Crystal & Case & Functional & Remark & Result \\
\hline
aqueous cleavage of the Ga-N bond of Ga(OH)2(H2O)-NHGa(OH)2(H2O) (a cluster model of GaN) by NH2OH (by its O) & 3 further explicit waters, etchant at 1 mol/L, a path on which the metal first binds the new group & ωB97M-V/C-PCM//B3LYP-D4 & this method missed its lab check; includes the metal's uptake of water; the metal may hold too few waters; forms with a further bridge, which can be much lower, were left out & Gibbs energy of the reactant complex relative to the separated reactants (25 °C) -17.5 kJ/mol; Gibbs energy of the first transition state relative to the separated reactants (Ga-O forms, 25 °C) 31.8 kJ/mol; Gibbs energy of the intermediate relative to the separated reactants (with the bond whole and a new group other than water on the metal, 25 °C) -20.3 kJ/mol; Gibbs energy of the second transition state relative to the separated reactants (Ga-N breaks, 25 °C) 40.7 kJ/mol; Gibbs energy of the product complex relative to the separated reactants (25 °C) -27.1 kJ/mol \\
the gas-phase dissociative ionization e⁻ + TaO2Br → TaOBr⁺ + O + 2 e⁻ & - & B2GP-PLYP-D3(BJ)//ωB97X-D3(BJ) & not checked against measurements & thermochemical threshold energy at 0 K 14.83 eV \\
a-SiO$_{2}$ in the dried state (surface concentration of free OH: 1.4/nm²) with Si sites that are strained and exposed & reaction PCl3 → PCl2* + Cl* (opening one of the surface's Si-O bonds), 1.45 nm² cell, gas at 10 Pa & transition-state theory on optB88-vdW//r2SCAN+rVV10 & r2SCAN+rVV10 missed its lab check on sticking probabilities; one patch of a glass that a learned potential made; the slab has a lower form & Arrhenius activation energy of the reaction from the adsorbed state (250 °C) 0.61 eV; log10 of the rate constant of the reaction from the adsorbed state in s⁻¹ (250 °C) 5.5; log10 of the reverse rate constant in s⁻¹ (250 °C) -0.7; log10 of the forward rate per site in s⁻¹, ignoring the reverse reaction (250 °C) 0.0 \\
amorphous indium gallium zinc oxide with an atomic ratio of In:Ga:Zn = 4:2:3 & Zn atom (neighbours O at 1.92, 1.94 and 1.96 Å; H at 1.70 Å; nearest metal Ga at 2.95 Å; 1.7 Å from the defect) at an O vacancy holding one H (charge -1; as H on metal; the missing O was bonded to 2 In and 1 Zn; nearest metals In at 1.7 Å, In at 2.1 Å, Zn at 2.1 Å, In at 3.4 Å and In at 3.5 Å) & LAK on r2SCAN geometries & such values missed their lab check; a learned potential made the glass; metals trap two of the electrons, and in HSE06 such forms are almost never as stable as charge +1 & quadrupole coupling C_Q of ⁶⁷Zn 24.8 MHz; field-gradient asymmetry η 0.67 \\
the gas-phase dissociation SiMe2Br2 → SiMeBr2 + CH3 & - & CCSD(T)//ωB97X-D3(BJ) & not checked against measurements & bond dissociation energy at 0 K 3.90 eV \\
the gas-phase reaction Al(CH3CH(CH3)O)(CH3)2 + SiH(NH2)3 → AlH(CH3CH(CH3)O)(CH3) + Si(CH3)(NH2)3 & second reactant: a molecular model of a hydride on nitride; surface modeled: silicon nitride & ωB97M-V//ωB97X-D3(BJ) & not checked against measurements; another of the model's groups binds in the highest saddle, which may lie too low & activation enthalpy at 298 K (from separated reactants, singlet path) 37.7 kJ/mol \\
CH$_{4}$ on the GaN(0001) surface with 3/4 ML NH$_{2}$ and 1/4 ML NH$_{3}$ on the top Ga atoms & coverage 0.95 per nm², intact & HSE06-D3//r2SCAN+rVV10 & not checked against measurements; the slab has an unscreened polarization field & adsorption energy (negative if bound) -0.15 eV \\
a-InZnO (In:Zn = 1:2) & O atom (bonded to 1 In and 3 Zn; 3.22 Å from the defect) at an O vacancy holding one H (charge +1; as H on metal; the missing O was bonded to 1 In and 2 Zn; nearest metals Zn at 1.9 Å, In at 2.0 Å, Zn at 2.0 Å, In at 3.2 Å and Zn at 3.3 Å) & r2SCAN & such values missed their lab check; a learned potential made the glass & quadrupole coupling C_Q of ¹⁷O -1.89 MHz; field-gradient asymmetry η 0.25 \\